DFT results

formula  symmetry  system  functional  remark  result
S occupying an interfacial Ti site in the coherent C54 TiSi2(001)/O-terminated α-quartz SiO2(0001) heterostructure  -  one solute atom in 0.59 nm², cells matched 1:1 at the surfaces, in-plane twist 0.1°, SiO2 strains -2.9% and -3.4%, abc setting ordered shortest to longest  RPBE  the same calculation in r2SCAN missed its lab check; an idealized interface, with no sites tried inside the SiO2; a lower, rearranged form isn't counted; the fracture surfaces are metastable; the host has moments that may be an artifact; the conductor would break within itself first; the bare oxygen-rich face may have a lower form  solute-induced change in the work of separation per solute atom in the Rice-Wang model, solute on the TiSi2 side after fracture (negative = embrittling) -3.58 eV
reaction MoOCl4(g) + 1/2 (CH3)3CNH2(g) → Mo(s) + 1/2 CH3CN(g) + CO(g) + 4 HCl(g)  -  -  CCSD(T) with measured sublimation enthalpies  -  enthalpy change of the reaction at 298 K 1.50 eV
NH2/H-terminated Si(100)-(2×1) (one of each per dimer, all NH2 on the same side of the dimer row)  -  reaction N-H* + GaMe3 → N-GaMe2* + CH4 (first ligand exchange), simulation cell of area 1.18 nm²  transition-state theory on HSE06-D3(BJ)//r2SCAN+rVV10  r2SCAN+rVV10 missed its lab check on barriers  log10 of the first-order rate constant in s⁻¹ for barrier crossing from the adsorbed state at 300 °C 3.4; log10 of the first-order rate constant in s⁻¹ for barrier crossing from the adsorbed state at 400 °C 5.0
O in place of one Co atom 3.8 Å below the Si-terminated CoSi2(111) surface  -  O relaxes off the site  rev-vdW-DF2  -  perpendicular height of oxygen measured from the outermost atoms of the clean surface -3.59 Å; O displacement from the ideal lattice site 1.13 Å; shortest O–Si distance 1.71 Å; q_Bader(O) -1.61 e; largest shift in a host atom's position 0.37 Å
interstitial H in amorphous In-Zn oxide (In:Zn = 2:1)  -  168-atom sample no. 7, Fermi level at the conduction band minimum, against ½H2  HISS  a learned potential made the glass; the activation energy is too high, to judge by measurements; the highest saddle's energy is only estimated  sum of the lowest formation energy and the long-range migration barrier, charge +1 0.25 eV
HfZrO4  Pc  Si on Hf's site, polar orthorhombic phase, Hf and Zr in alternate (001) planes, charge +1, spin 1/2, about C1 symmetry, nucleus: O with 1 Si at 1.62 Å, 1 Zr at 2.33 Å and 1 Hf at 2.35 Å, 2.95 Å from the atom with the most spin  r2SCAN on HSE06 geometries  in a test radical the isotropic part was over 25% off the all-electron value  isotropic ¹⁷O hyperfine constant A_iso -4.10 MHz; ¹⁷O anisotropic hfi parameter (A∥ − a)/2 -2.98 MHz
reaction Ti(CH3CH(CH3)O)4(NH2)* + H* → Ti(CH3CH(CH3)O)3(NH2)* + CH3CH(CH3)OH* on N/Ti-terminated TiN(100)  -  -  rev-vdW-DF2  the saddle is only one stage's, and another may be higher; the barrier may be too low, as DFT didn't follow the whole path; DFT didn't follow the whole path  r(Ti···O) of the scissile bond in the transition structure 2.94 Å; forming O-H bond distance at the TS 0.99 Å; transition-state imaginary-mode wavenumber with immobile slab atoms, sign dropped 158 1/cm; q_ads(TS), net Bader charge -0.51 e; ZPE difference between transition state and initial state 0.12 eV
second transition state in the aqueous cleavage of the Si-O bond of Si(OH)3-OSiH3 (a cluster model of SiO2) by HF with acetic acid  -  3 further explicit waters, etchant at 1 mol/L, its parts already together, associative path; at this point: H transfer  B3LYP-D4/C-PCM  -  r(Si–O_leaving) 1.658 Å; magnitude of the imaginary vibrational frequency 468 1/cm
CH2C(OH)CHCO on Pt(111)  -  -  rev-vdW-DF2  -  shortest adsorbate-to-substrate C–Pt bond distance 2.00 Å; d_max(C-C) within the adsorbate 1.52 Å; longest C-O bond length in the adsorbate 1.38 Å
BAs  F-43m  Te replacing As at the coherent twin interface with (111) twin plane, rotational twin, charge state +1  PBEsol on rescaled r2SCAN geometries (VASP)  not checked against measurements; uncertain by about 0.005 eV from the potential step across the fault  dopant segregation energy at the site closest to the fault plane, taken from the side of the polar fault with the lower dopant energy, negative values meaning segregation is favored -0.023 eV
CuS2  Pnnm  averaged over orientations, single crystal with fully diffuse surfaces  PBEsol + a Boltzmann size-effect model  not checked against measurements; its bulk resistivity comes from a calculation that missed its lab check  295 K resistivity of a square nanowire, 5 nm × 5 nm cross-section 44.8 μΩ-cm; 295 K resistivity of a square nanowire, 10 nm × 10 nm cross-section 31.9 μΩ-cm; 295 K resistivity of a square nanowire, 20 nm × 20 nm cross-section 25.6 μΩ-cm; 295 K resistivity of a square nanowire, 50 nm × 50 nm cross-section 22.1 μΩ-cm
BBr(SH)⁻ + Br dissociation channel of electron attachment to an isolated BBr2(SH) molecule  -  -  ωB97M-V//ωB97X-D3(BJ)  not checked against measurements  thermochemical reaction threshold ΔE(0 K) 2.90 eV